Computed values

formula, space group, system, method, remark, volume [Å³ per atom]
VSn2PtS8, #164, antiferromagnetic order between adjacent (0001) planes, rev-vdW-DF2, -, 20.6
Zr4Ti2WBi, #38, -, r2SCAN meta-GGA, -, 20.8
ScPb2VO6, #123, -, r2SCAN meta-GGA, -, 12.6
C3F6, #2, under 1 GPa, HSE06+D3(BJ), -, 12.2
GePb8C, #160, -, r2SCAN meta-GGA, -, 35.0
BaRuN3, #12, -, vdW-DF-cx, -, 19.5
SrCaZnP2, Cmc21, -1% biaxial strain in the (001) plane, HSE06 hybrid DFT, -, 23.3
Zn8AlGa, #12, ε_biax = -1% in the (001) plane, HSE06 hybrid DFT, doubtful: it relaxed to a cell whose proportions differ from the given one's by over 8%, 15.4